DFT results

r2SCAN meta-GGA run on PdGaAl in I4mm finished: Ga quadrupolar coupling constant CQ (absolute value) = 22.3 MHz, highest nuclear quadrupole resonance frequency of gallium = 11.1 MHz, electric field gradient Vzz at Al = -1.59 ×10²¹ V/m², asymmetry parameter of the electric field gradient at Al = 0.00, Al quadrupolar coupling constant CQ (absolute value) = 5.63 MHz, highest nuclear quadrupole resonance frequency of aluminum = 1.69 MHz